First-principles data

Task: estimate the HSE06 ΔSCF on r2SCAN+rVV10 geometries result for a surface O atom (bonded to Si, and to Hf of the adsorbate; 0.3 Å below the adsorbate-free surface's top heavy atom) beside the adsorbed product of the step O-HfCl3* + Me2NNH2 → O-HfCl2(NHNMe2)* + HCl (earlier: HfCl4 binds at O-H and loses Cl as HCl) on α-cristobalite SiO2(101) with 4.9 single silanols per nm² (coverage 0.61 per nm²) (remark: its lab check passed, but had no case like this; the product may have lower forms).
Answer: core-level O 1s binding energy (from the vacuum level of the adsorbate-free surface, calibrated to one measured line) 536.84 eV and core-level O 1s binding-energy shift (relative to the substrate's own line) -1.11 eV

Q: What does HSE06-D3(BJ)//r2SCAN+rVV10 give for the reaction SiH2Cl* → SiHCl* + H* (decomposition of an adsorbed fragment; the group's H moves to a surface Ge atom that is bonded to its site, and its Si atom bonds to a surface Ge atom that is bonded to its site) at neighbouring atoms of two dimers in one row (Ge-SiH2Cl and Ge-Cl) on otherwise clean Ge(001)-2×1 (2.56 nm² cell) (remark: not checked against measurements; the reference surface relaxed to a lower form)?
A: The reaction energy (to the product, at the best site found) is -0.06 eV.

Task: estimate the PBEsol result for the isolated Zr adatom on Rh(111) at an A step (square microfacet) (remark: the same calculation in r2SCAN+rVV10 missed its lab check on metal adatoms).
Answer: adsorption energy at the step's foot, from the free atom (negative if bound) -9.303 eV

Q: What does r2SCAN ΔSCF on r2SCAN+rVV10 geometries give for a Cl atom (bonded to Si, and to Al of the surface) of intact adsorbed SiMe3Cl on AlN(0001), with three F for every four top Al atoms (coverage 1.00 per nm²) (remark: its lab check passed, but had no case like this; the slab has an unscreened polarization field; the slab's own field lowers the top's lines by roughly 0.55 eV against the substrate's; at best metastable, as a reacted form is lower; a bond of the surface opens)?
A: The core-level Cl 2p3/2 binding energy (from the vacuum level of the adsorbate-free surface, calibrated to one measured line) is 206.65 eV.

Task: estimate the ωB97M-V/SMD//B3LYP-D4 result for the aqueous cleavage of the Zr-N bond of Zr(OH)3-NH2 (a cluster model of the oxidised surface of a nitride of Zr) by HCl (3 further explicit waters, etchant at 1 mol/L, its parts already together, a path on which the metal first binds the new group) (remark: this method missed its lab check; the change with temperature is unreliable; the metal has fewer neighbors than in many solids, so may react far more easily than its film; the metal may hold too few waters; ωB97M-V's barriers on metals are below measured ones).
Answer: Gibbs energy barrier at 80 °C (largest rise from the reactants or any minimum reached first) 51.6 kJ/mol and log10 of the Eyring rate per bond in s⁻¹ (80 °C, 1 mol/L of preassociated etchant) 5.2

Q: What does HSE06 give for the Sr–W complex (Sr_Hf–W_Hf) in baddeleyite-type HfO2 (in its lowest form at each charge) (remark: the supercell may bias an open shell's anisotropy; not checked against measurements)?
A: The slope of the formation energy with tensile biaxial strain in the (001) plane (charge -1, Fermi level at the valence band top) is -202 meV/% and the slope of the formation energy with tensile strain under uniaxial stress along [100] (charge -1, Fermi level at the valence band top) is -99 meV/%.

Task: estimate the rev-vdW-DF2 result for Al(C2H5)3(ads) on RuAl(100) (Al-term., 1.9 PF3/nm² preadsorbed) (1.07 nm² cell) (remark: this method missed its lab check on clean surfaces; an adsorbed state may be short-lived).
Answer: adsorption energy (negative if bound) -1.92 eV and change in adsorption energy from the clean surface (positive if weaker) -0.24 eV

Task: estimate the B2GP-PLYP-D3(BJ)//ωB97X-D3(BJ) result for the gas-phase dissociative ionization e⁻ + MnCp(CO)(PF3) → Mn(CO)(PF3) + Cp⁺ + 2 e⁻ (remark: not checked against measurements; a ground state's spin is unsure; spin-contaminated).
Answer: thermochemical threshold energy at 0 K 12.23 eV

Q: What does HSE06 on r2SCAN+rVV10 geometries give for 2H-MoSe2 (P63/mmc) with Zr on 4.17% of the Mo sites (6.7×10²⁰ cm⁻³) (bulk layered crystal, periodic array of neutral dopants, at the undoped r2SCAN+rVV10 lattice, no spin-orbit coupling) (remark: not checked against measurements; its carriers are neither clearly free nor bound; the valence band edge is ill-defined)?
A: The shift on doping of the lowest level into which the valence band edge splits is -0.508 eV, the spectral weight of the lowest level into which the valence band edge splits is 18 %, the shift on doping of the second-lowest level into which the valence band edge splits is 0.227 eV and the spectral weight of the second-lowest level into which the valence band edge splits is 80 %.

Task: estimate the r²SCAN result for an α-In2Se3-type monolayer of Al2S2Se (S-Al-S-Al-Se from the bottom) (the polar form is the one with its fourfold metal below, in a form with the polarity reversed, on its own relaxed lattice) (remark: not checked against measurements).
Answer: energy relative to the polar form 57.25 meV per 5-atom cell

Q: What does rev-vdW-DF2 give for the reaction CCH2CHCC* + O* → CCHCHCC* + OH* on the Ir(100) surface (remark: this method missed its lab check)?
A: The activation barrier from the separately adsorbed reactants is 1.28 eV.

Q: What does PBEsol give for randomly located nitrogen interstitial defects (N_i) in IrAl (Pm-3m, No. 221) (11.8 per 100 lattice sites, begun on the site that a learned potential chose) (remark: the interstitials may not be on their most stable site; many interstitials left their starting site)?
A: The density is 12.7 g/cm³ and the volume change from the perfect crystal with as many sites (uncertain by 0.5 points or more) is 8.5 %.

Q: What does HSE06 give for the Mn–Sn complex (Mn_Ga–Sn_Ga) in α-GaN (charge +1, spin 2, about C1 symmetry, nucleus: Ga with 4 N at 1.94 to 1.95 Å, 3.18 Å from the atom with the most spin) (remark: the sign means little, as η is near 1)?
A: The quadrupole coupling eQVzz/h of ⁶⁹Ga is -4.43 MHz and the field-gradient asymmetry η is 0.93.

Q: What does HSE06-D3(BJ)//r2SCAN+rVV10 give for the reaction In(CH3)3(g) → In(CH3)2* + CH3* (dissociative adsorption; In(CH3)2 goes to the P atom and CH3 to the In atom) at two top atoms that face each other across a trough (bare In and bare P) on clean (110) surface of InP (1.47 nm² cell) (remark: r2SCAN+rVV10 missed its lab check on barriers; a barrierless path may exist; a higher saddle may lie on the way; a lower path may exist; the saddle covers only a later part of the step; the saddle covers only part of the step; the saddle may be that of another motion)?
A: The reverse barrier is 0.06 eV.

Q: What does HSE06 give for an O vacancy near the interface of Al2O3/SiO2 on the (001) surface of Si (1.4 Å into the amorphous SiO2 from interface 4, the lower (001) face of Si against SiO2, at a site bonded to 2 Si) (remark: one site in one model; includes a wider rearrangement of the stack; this method missed its lab check)?
A: The effective correlation energy U (charge +1) is -0.79 eV.

Task: estimate the r2SCAN+rVV10 on r2SCAN geometries result for an extra Sc atom in porous organosilicate glass (SiCOH) with two methyl groups to three Si (charge +1, Fermi level at mid-gap, mean over cells' lowest sites) (remark: not checked against measurements; the glass is a bond-switching model).
Answer: solution energy (against bulk Sc) -0.56 eV and solution energy (against a free Sc atom) -4.76 eV